First-principles data

| formula | symmetry | measured | method | remark | result |
|---|---|---|---|---|---|
| MnCr2TeO8 | Cmmm, orthorhombic | - | r2SCAN+U and HSE06 | - | high-frequency relative permittivity 5.61; ε_ionic 7.22; refractive index n 2.37; n_max − n_min 0.297; below-gap reflectance 0.165; electronic polarizability 17.6 Å³ per formula unit |
| ScV2O6 | Cm, monoclinic | - | hybrid DFT (HSE06) | - | high-frequency relative permittivity 4.10; refractive index n 2.02; n_max − n_min 0.111; below-gap reflectance 0.115; electronic polarizability 14.6 Å³ per formula unit |
| Ba2ZnTeO6 | Fm-3m | - | DFT (r2SCAN) | - | high-frequency relative permittivity 4.28; ε_ionic 14.1; refractive index n 2.07; n_max − n_min 0.000; below-gap reflectance 0.121; electronic polarizability 16.9 Å³ per formula unit |
| perovskite LaLuO3 | - | - | DFT (r2SCAN) | - | high-frequency relative permittivity 4.37; ε_ionic 28.0; refractive index n 2.09; n_max − n_min 0.053; below-gap reflectance 0.124; electronic polarizability 9.24 Å³ per formula unit |
| monoclinic InVO4 | C2/m, monoclinic | - | DFT (r2SCAN) | - | high-frequency relative permittivity 3.85; ε_ionic 5.73; refractive index n 1.96; n_max − n_min 0.018; below-gap reflectance 0.105; electronic polarizability 9.63 Å³ per formula unit |
| Sr4PdTi3O12 | P-1, triclinic | - | DFT (r2SCAN) | - | high-frequency relative permittivity 6.61; ε_ionic 231; refractive index n 2.57; n_max − n_min 0.035; below-gap reflectance 0.194; electronic polarizability 37.1 Å³ per formula unit |
| Sr2ZnAsP | Cmc21, orthorhombic | - | hybrid DFT (HSE06) | - | high-frequency relative permittivity 8.31; refractive index n 2.88; n_max − n_min 0.087; below-gap reflectance 0.235; electronic polarizability 21.9 Å³ per formula unit |
| Rb4CdV5O15Cl | P4, tetragonal | - | DFT (r2SCAN) | - | high-frequency relative permittivity 3.30; ε_ionic 7.41; refractive index n 1.82; n_max − n_min 0.218; below-gap reflectance 0.084; electronic polarizability 48.2 Å³ per formula unit |
| BaPt(PO4)2 | C2/m | - | DFT (r2SCAN) | - | high-frequency relative permittivity 3.53; ε_ionic 5.32; refractive index n 1.88; n_max − n_min 0.111; below-gap reflectance 0.093; electronic polarizability 17.7 Å³ per formula unit |
| SrZn2F6 | P-31m, trigonal | - | DFT (r2SCAN) | - | high-frequency relative permittivity 2.18; ε_ionic 5.26; refractive index n 1.48; n_max − n_min 0.023; below-gap reflectance 0.037; electronic polarizability 8.59 Å³ per formula unit |
| RbTlO2 | R-3m | - | DFT (r2SCAN) | - | high-frequency relative permittivity 4.69; ε_ionic 8.74; refractive index n 2.17; n_max − n_min 0.333; below-gap reflectance 0.136; electronic polarizability 8.86 Å³ per formula unit |
| GdSI | Pmmn, orthorhombic | - | hybrid DFT (HSE06) | - | high-frequency relative permittivity 4.42; refractive index n 2.10; n_max − n_min 0.203; below-gap reflectance 0.126; electronic polarizability 13.3 Å³ per formula unit |
| K2Fe(SO4)2·2H2O | P-1, triclinic | - | hybrid DFT (HSE06) | - | high-frequency relative permittivity 2.34; refractive index n 1.53; n_max − n_min 0.071; below-gap reflectance 0.044; electronic polarizability 16.5 Å³ per formula unit |
| DyGaO3 | Pnma, orthorhombic | - | DFT (r2SCAN) | - | high-frequency relative permittivity 4.21; ε_ionic 14.2; refractive index n 2.05; n_max − n_min 0.034; below-gap reflectance 0.119; electronic polarizability 6.75 Å³ per formula unit |
| defect chalcopyrite HgGa2S4 | - | refractive index = 2.6592 (at 549.5 nm, in the basal plane, 298 K), size of the birefringence = 0.06 (defect chalcopyrite, approximate) | hybrid DFT (HSE06) | - | high-frequency relative permittivity 5.71; refractive index n 2.39; n_max − n_min 0.056; below-gap reflectance 0.168; electronic polarizability 23.4 Å³ per formula unit |
| Rb2SiAs2 | Ibam, orthorhombic | - | r2SCAN and r2SCAN+rVV10 | - | high-frequency relative permittivity 5.48; ε_ionic 3.41; refractive index n 2.34; n_max − n_min 0.541; below-gap reflectance 0.161; electronic polarizability 22.6 Å³ per formula unit |
| Fe2AsP3 | Pm | - | DFT (r2SCAN) | - | high-frequency relative permittivity 19.3; ε_ionic 12.6; refractive index n 4.40; n_max − n_min 0.390; below-gap reflectance 0.396; electronic polarizability 16.2 Å³ per formula unit |
| vacancy-ordered double perovskite Cs2WCl6 | Fm-3m | - | r2SCAN+U+rVV10 and HSE06 | - | high-frequency relative permittivity 3.03; ε_ionic 2.06; refractive index n 1.74; n_max − n_min 0.000; below-gap reflectance 0.073; electronic polarizability 25.6 Å³ per formula unit |
| Ca2NiWO6 | P21/c, monoclinic | - | hybrid DFT (HSE06) | - | high-frequency relative permittivity 4.40; refractive index n 2.10; n_max − n_min 0.022; below-gap reflectance 0.125; electronic polarizability 14.6 Å³ per formula unit |
| Ag2CuF6 | P21/c, monoclinic | - | PBEsol+U | - | high-frequency relative permittivity 3.96; ε_ionic 3.05; refractive index n 1.99; n_max − n_min 0.362; below-gap reflectance 0.110; electronic polarizability 14.6 Å³ per formula unit |
| DyCuW2O8 | P-1, triclinic | - | DFT (r2SCAN) | - | high-frequency relative permittivity 5.10; ε_ionic 12.5; refractive index n 2.26; n_max − n_min 0.351; below-gap reflectance 0.149; electronic polarizability 21.2 Å³ per formula unit |
| InNF | C2/m, monoclinic | - | r2SCAN and r2SCAN+rVV10 | has imaginary modes | high-frequency relative permittivity 3.99; refractive index n 2.00; n_max − n_min 0.433; below-gap reflectance 0.111; electronic polarizability 7.43 Å³ per formula unit; ωLO,max 390 cm⁻¹ |
| BaIn2F8 | C2/m, monoclinic | - | DFT (r2SCAN) | - | high-frequency relative permittivity 2.60; ε_ionic 6.54; refractive index n 1.61; n_max − n_min 0.025; below-gap reflectance 0.055; electronic polarizability 11.8 Å³ per formula unit |
| Pb3Zr2TiO9 | Cm, monoclinic | - | hybrid DFT (HSE06) | - | high-frequency relative permittivity 5.34; refractive index n 2.31; n_max − n_min 0.059; below-gap reflectance 0.157; electronic polarizability 29.7 Å³ per formula unit |
| NiCr2O4 | I41/amd | - | r2SCAN+U and HSE06 | - | high-frequency relative permittivity 4.69; ε_ionic 4.75; refractive index n 2.16; n_max − n_min 0.017; below-gap reflectance 0.135; electronic polarizability 9.51 Å³ per formula unit |
| Rb3BP2 | C2/c, monoclinic | - | r2SCAN and r2SCAN+rVV10 | - | high-frequency relative permittivity 4.01; ε_ionic 3.79; refractive index n 2.00; n_max − n_min 0.421; below-gap reflectance 0.112; electronic polarizability 22.8 Å³ per formula unit |
| ZrVSi2O7 | C2, monoclinic | - | r2SCAN+U and HSE06 | - | high-frequency relative permittivity 3.31; ε_ionic 5.75; refractive index n 1.82; n_max − n_min 0.065; below-gap reflectance 0.084; electronic polarizability 13.4 Å³ per formula unit |
| Ba2Bi2O2Te3 | C2/m, monoclinic | - | hybrid DFT (HSE06) | - | high-frequency relative permittivity 10.2; refractive index n 3.19; n_max − n_min 1.415; below-gap reflectance 0.273; electronic polarizability 48.5 Å³ per formula unit |
| MgH4C4O6 | I222 | - | hybrid DFT (HSE06) | - | high-frequency relative permittivity 2.48; refractive index n 1.58; n_max − n_min 0.056; below-gap reflectance 0.050; electronic polarizability 10.5 Å³ per formula unit |
| Er(OH)2Cl | P21/m, monoclinic | - | r2SCAN and r2SCAN+rVV10 | - | high-frequency relative permittivity 3.32; ε_ionic 6.03; refractive index n 1.82; n_max − n_min 0.067; below-gap reflectance 0.085; electronic polarizability 7.09 Å³ per formula unit |
| Sr2CuCrO3S | P4/nmm, tetragonal | - | r2SCAN and HSE06 | - | high-frequency relative permittivity 4.87; ε_ionic 10.0; refractive index n 2.21; n_max − n_min 0.058; below-gap reflectance 0.142; electronic polarizability 15.7 Å³ per formula unit |
| SrBiO2Cl | Cmcm, orthorhombic | - | DFT (r2SCAN) | - | high-frequency relative permittivity 3.88; ε_ionic 10.0; refractive index n 1.97; n_max − n_min 0.167; below-gap reflectance 0.106; electronic polarizability 11.7 Å³ per formula unit |